First-principles data

formula, case, method, remark, equilibrium charge state for any Fermi level position in the Ge gap [e]
Ge dangling bond (Ge_3≡Ge•) with added Cl near the GeO2/Ge(001) interface, 1.5 Å into the Ge from interface 2, r2SCAN, one site in one model; shallow levels aren't counted; a lower structure may be missing, 0.00